First-principles data

CrMnY2O7 (space group Imma, No. 74) by r2SCAN+U → maximum local magnetic moment 2.74 μ_B, magnetic polarization J 0.48 T, E(lowest non-FM order) − E(FM) 11 meV per magnetic atom
Li3CuO2(O2)2 (space group C2/m) by GGA-PBE → maximum local magnetic moment 0.33 μ_B, magnetic polarization J 0.00 T, magnitude of the spin polarization at the Fermi level 0.0 %, E(lowest non-FM order) − E(FM) -3 meV per magnetic atom